First-principles data

According to r2SCAN, PdNi2Co in R3m has a volume-normalised absorption cross-section of a small spherical particle in water over 400–700 nm of 13 μm²/μm³ and a volume-normalised absorption cross-section of a small spherical particle in water over 700–1350 nm of 3.0 μm²/μm³. According to r2SCAN+rVV10, Ba4As2S in Fd-3m has an E above hull of 164 meV per atom, a cohesion energy of 4.11 eV per atom and a density of 3.98 g cm⁻³. At the r2SCAN level, LaZr2Pt2 in I4/mmm shows a modulus of elasticity in shear of 38.2 GPa, a Young's modulus of elasticity of 103 GPa, a Poisson's coefficient ν of 0.35, a density of 10 g cm⁻³, a bulk modulus (K) of 117 GPa and a Ranganathan–Ostoja-Starzewski anisotropy index of 0.33. According to r2SCAN, PaLi2S3 in C2/m has a computed band gap of 0.66 eV. At the r2SCAN level, the 99Ru Mössbauer spectrum of Mg2RuGe in P63/mmc shows a Ru isomer shift relative to Ru metal of -0.28 mm/s, an e²qQ for Ru of -0.31 mm/s, a ruthenium electric field gradient (Vzz) of -3.94 ×10²¹ V/m² and a Ru-site field-gradient asymmetry parameter of 0.00. According to r2SCAN, HfSnP2O8 in C2/m has a P 3p PDOS per atom integrated over occupied states of 1.0, a centroid of the occupied P 3p PDOS (E_VBM = 0) of -5.65 eV, an O 2p PDOS per atom integrated over occupied states of 5.0 and a centroid of the occupied O 2p PDOS (E_VBM = 0) of -3.42 eV. According to r2SCAN+rVV10 shifted to the HSE06 gap, C8H12N2O4S2Zn in P21 has a long-wavelength refractive index of 1.72, a high-frequency dielectric constant of 2.95, a 589 nm refractive index of 1.74, a Δn (long-wavelength limit) of 0.071, a birefringence Δn at 589 nm of 0.075 and a Vd of 48. At the r2SCAN+rVV10 shifted to the HSE06 gap level, MgIn2S4 in I-42m shows a long-wavelength refractive index of 2.24, a high-frequency dielectric constant of 5.03, a 589 nm refractive index of 2.36, a Δn (long-wavelength limit) of 0.022, a birefringence Δn at 589 nm of 0.021 and a Vd of 13. According to r2SCAN, Sc6SiTe5 in C2/m has a d ln μ/d ln V of the magnetic moment μ of 11.5 and a bulk modulus (K) of 62.3 GPa. According to r2SCAN, Ga4ZnMg in P-1 has an avg. Bader charge (Mg) of 1.56 e, an avg. Bader charge (Zn) of -0.11 e and an avg. Bader charge (Ga) of -0.36 e. According to r2SCAN+rVV10, Sr4P2O in P21/m has an average volume per atom of 28.2 Å³ per atom. According to r2SCAN, RuWTaTi in P4mm has a position of the highest-frequency peak in the ruthenium NQR spectrum of 16.9 MHz. At the r2SCAN+rVV10 level, Bi3Sb2 in Cm shows an electronic DOS at the Fermi energy of 0.028 per eV per atom. According to r2SCAN, the 119Sn Mössbauer spectrum of Nb4InSnC2 in P-6m2 has a Sn isomer shift relative to CaSnO3 or SnO2 of 1.94 mm/s, a QS(Sn) of 2.11 mm/s, a tin electric field gradient (Vzz) of -25.4 ×10²¹ V/m² and a Sn-site field-gradient asymmetry parameter of 0.00. At the HSE06 level, SmCN2Cl in P21/m (remark: 4f levels left out) shows a computed smallest valence-to-conduction band separation at the same k-point of 4.90 eV. At the r2SCAN level, Sc8P3Se4S in R-3m shows a ΔHf of -1.89 eV per atom.